HSE06 ΔSCF on r2SCAN geometries run on zinc blende indium phosphide [F-43m, cubic], complex formed by a carbon substitutional on phosphorus and an oxygen substitutional on phosphorus, charge 0, atom: C with 4 In at 2.18 to 2.26 Å, part of the defect (remark: such values missed their lab check; one k-point can split like atoms by about 0.3 eV) finished: C 1s XPS chemical shift vs. C on the P site (q = -1) = 0.41 eV
r²SCAN run on CuAu-I ordered InGaAs2 [P-4m2], Si on In's site next to interstitial H, In and Ga in alternate (001) planes (the real alloy is mostly random), charge 0, Cs symmetry, local vibrational mode: the 3rd highest of 5, a bend or wag of H across its bond to Si finished: Δω_harm (H→D at the defect) = -233.5 cm^-1, harmonic H/D frequency ratio with the defect's H replaced by D = 1.400
GGA-PBEsol run on α-cristobalite SiO2(101) with 4.9 single silanols per nm², band of the symmetric Hf-O stretch of O bonded to C and Hf (mixed with the O-C stretch of CH3 bonded to O; one mode per cell) at the reacting site after the step O-Hf(OMe)3* + H2O → O-Hf(OH)(OMe)2* + MeOH (earlier: Hf(OMe)4 monomer binds at O-H and loses OMe as MeOH), 1.6 nm² cell (remark: such values missed their lab check in r2SCAN+rVV10; the product may have lower forms; less sure, as it couples to atoms that were held) finished: harmonic vibrational frequency = 498 cm^-1
r²SCAN run on substitutional N on an O site near the amorphous HfO2/amorphous InGa3Zn2O8 interface, 1.9 Å into the amorphous HfO2 from interface 1, at a site bonded to 3 Hf + 1 Zn, Fermi level at the VBM of amorphous InGa3Zn2O8, against N2 molecules and O2 molecules (remark: one site in one model; not checked against measurements) finished: E^f (q = 0) = 5.23 eV, E^f (q = -1) = 6.59 eV
r²SCAN run on C on O's site near the interface of amorphous SiO2 on β-Ga2O3(-201), site 3.2 Å deep in the β-Ga2O3 layer from interface 1 (remark: one site in one model; a metastable level in HSE06; the same calculation in HSE06 missed its lab check) finished: thermodynamic transition level ε(+1/0) relative to the β-Ga2O3 VBM = 1.65 eV, thermodynamic transition level ε(0/-1) relative to the β-Ga2O3 VBM = 1.73 eV, thermodynamic transition level ε(-1/-2) relative to the β-Ga2O3 VBM = 1.46 eV
binary-encounter-Bethe (BEB) theory on G0W0 levels//ωB97X-D3(BJ) run on gaseous TaCl2(OMe), name: dichloro(methoxo)tantalum (remark: not checked against measurements; spin-contaminated) finished: total EI cross section (8 eV) = 0.409 Å², total EI cross section (10 eV) = 1.08 Å², total EI cross section (12 eV) = 1.65 Å², total EI cross section (15 eV) = 3.81 Å², total EI cross section (20 eV) = 7.61 Å², total EI cross section (30 eV) = 12.6 Å²
HSE run on ordered In0.25Al0.75P [P-43m, cubic], manganese substitutional on indium, alloy with ordered site occupancies (remark: less sure for a partly filled d or f shell; the host's gap may be too narrow; this method missed its lab check) finished: ε(+/0) − Ev = 0.16 eV, Ec − ε(+/0) = 2.25 eV, ε(0/-) − Ev = 0.47 eV, Ec − ε(0/-) = 1.94 eV
ωB97M-V/SMD//B3LYP-D4 with no outer waters run on [Te(H2PO4)(OH)3] (solvent: water), seesaw, singlet, ligand bound by 1 phosphoryl O, protonated at phosphoryl O ×2; ligand, in any protonation state: phosphate finished: bond order (Wiberg) between Te and the ligand phosphoryl O = 0.37, lowest Te–OH WBI = 0.70, max Wiberg BO for Te–hydroxo bonds = 0.74